DFT (r2SCAN) run on substitutional Zn on an Hf site near the amorphous HfO2/amorphous InGa3Zn2O8 interface, 0.9 Å deep in the a-HfO2 layer measured from interface 2, bonded to 6 O (remark: one site in one model; includes a wider rearrangement of the stack; involves a charge at which the stack's own anions bond to each other; not converged with the cell's size; the same calculation in HSE06 missed its lab check) finished: effective correlation energy U (charge +1) = -0.72 eV, effective correlation energy U (charge 0) = 1.41 eV
TASK run on substitutional Ta on an Hf site near the amorphous HfO2/amorphous SiO2 interface, 0.1 Å deep in the a-HfO2 layer measured from interface 2, bonded to 7 O (remark: one site in one model; includes a wider rearrangement of the stack; the same calculation in HSE06 missed its lab check) finished: effective correlation energy U (charge 0) = -0.05 eV
DFT (r2SCAN) run on Ga-site vacancy close to the Al2SiO5/GaN(0001) interface, 1.5 Å into GaN from interface 2, N-polarity (000-1) face of GaN touching Al2SiO5, 4 bonds to N (remark: one site in one model; the same calculation in HSE06 missed its lab check) finished: effective correlation energy U (charge -1) = 0.59 eV
hybrid DFT (HSE06) run on O at an interstitial site in amorphous In-Ga-Zn oxide (In:Ga:Zn = 1:4:1 at. ratio), site whose q = 0 optimized structure is a peroxide, cation distances 1.94 Å (Ga) and 2.22 Å (In) for one O, 1.93 and 2.27 Å (both Ga) for the other (remark: a learned potential made the glass; not checked against measurements, and a related check on crystals missed; a single hole may be bound too weakly; one site in one model; a lower form of another sort isn't counted) finished: effective correlation energy U = -0.60 eV
hybrid DFT (HSE06) run on amorphous indium zinc oxide (In:Zn = 5:1 in atomic ratio) with interstitial oxygen, site hosting a peroxo group at defect charge 0, one O having In neighbors at 2.26 and 2.33 Å, its partner Zn at 2.06 Å and In at 2.29 and 2.36 Å (remark: a learned potential made the glass; not checked against measurements, and a related check on crystals missed; a single hole may be bound too weakly; one site in one model; includes a lasting rearrangement of the glass; a lower form of another sort isn't counted) finished: effective correlation energy U = -0.90 eV
HISS run on Al vacancy near the interface of pseudomorphic Al0.25Ga0.75N on GaN(0001), 3.5 Å from interface 2 into the Al0.25Ga0.75N facing the N-polar (000-1) face of GaN, bonded to 4 N (remark: one site in one model; a broken-symmetry spin state; the same calculation in HSE06 missed its lab check) finished: effective correlation energy U (charge 0) = 0.24 eV
DFT (r2SCAN) run on substitutional In on an Hf site near the amorphous HfO2/amorphous In3GaZn2O8 interface, 0.7 Å deep in the a-HfO2 layer measured from interface 2, bonded to 8 O (remark: one site in one model; includes a wider rearrangement of the stack; involves a charge at which the stack's own anions bond to each other; the same calculation in HSE06 missed its lab check) finished: effective correlation energy U (charge 0) = 0.26 eV
TASK run on an In vacancy near the interface of Al2O3 on In-terminated InP(001), 0.2 Å into the InP from interface 1, the upper cation-terminated (001) face of InP against Al2O3, at a site bonded to 3 O + 2 P (remark: one site in one model; the defect moves or rebonds away from this site; includes a wider rearrangement of the stack; not converged with the cell's size; the same calculation in HSE06 missed its lab check) finished: effective correlation energy U (charge 0) = -2.41 eV
TASK run on S replacing O near the interface of amorphous HfO2 on a single WS2 layer, 0.7 Å deep in the a-HfO2 layer measured from interface 1, bonded to 2 Hf (remark: one site in one model; not converged with the cell's size; the same calculation in HSE06 missed its lab check) finished: effective correlation energy U (charge +1) = -0.81 eV
hybrid DFT (HSE06) run on V_Si near the SiO2/Si0.75Ge0.25(110) interface (Si0.75Ge0.25 pseudomorphic to Si), in the Si0.75Ge0.25, 2.9 Å away from interface 1, site bonded to 2 germanium and 2 silicon atoms (remark: one site in one model; includes a wider rearrangement of the stack; the carrier is trapped on other atoms nearby; its rebonding leaves an atom further out short of a bond; not converged with the cell's size; this method missed its lab check) finished: effective correlation energy U (charge 0) = 0.99 eV, effective correlation energy U (charge -1) = -0.08 eV
hybrid DFT (HSE06) run on substitutional In on an Hf site near the amorphous HfO2/amorphous In2O3 interface, 5.4 Å deep in the a-HfO2 layer measured from interface 1, bonded to 7 O (remark: one site in one model; includes a wider rearrangement of the stack; involves a charge at which the stack's own anions bond to each other; this method missed its lab check) finished: effective correlation energy U (charge 0) = -0.78 eV
HISS run on O vacancy in the vicinity of the a-HfO2/a-La2O3 interface, 5.7 Å deep in the a-La2O3 layer measured from interface 1, bonded to 4 La (remark: one site in one model; a nearby site is lower; a lower state of another sort isn't counted; not converged with the cell's size; the same calculation in HSE06 missed its lab check) finished: effective correlation energy U (charge 0) = -0.06 eV
DFT (r2SCAN) run on oxygen vacancy near the interface between amorphous Al2O3 and ZnO(11-20), interface 2, 5.6 Å into ZnO, 4×Zn coordination (remark: one site in one model; the same calculation in HSE06 missed its lab check) finished: effective correlation energy U (charge +1) = -0.58 eV
HISS run on an O vacancy near the interface of HfO2 on Ga-terminated GaAs(001), 0.4 Å into the amorphous HfO2 from interface 2, the lower cation-terminated (001) face of GaAs against HfO2, at a site bonded to 2 Ga + 1 Hf (remark: one site in one model; a lower structure may be missing; the same calculation in HSE06 missed its lab check) finished: effective correlation energy U (charge +1) = -0.59 eV
hybrid DFT (HSE06) run on near-interface arsenic vacancy in the Al2O3/In-terminated InAs(001) stack, site 5.1 Å inside InAs from interface 1, where the upper (001) face of InAs, terminated by cations, meets Al2O3, with 4 In nearest neighbours (remark: one site in one model; the defect moves or rebonds away from this site; this method missed its lab check) finished: effective correlation energy U (charge -2) = -0.06 eV
HISS run on interstitial O atom close to the interface of a-Al2O3 with bixbyite-type In2O3(001), inside the amorphous Al2O3 film, 0.4 Å off interface 2, +2 state bonded to 2 aluminum and 1 indium, -2 state bonded to 4 aluminum (remark: one site in one model; the defect moves or rebonds away from this site; its depth differs with its charge; the same calculation in HSE06 missed its lab check) finished: effective correlation energy U (charge 0) = 1.45 eV, effective correlation energy U (charge -1) = -0.06 eV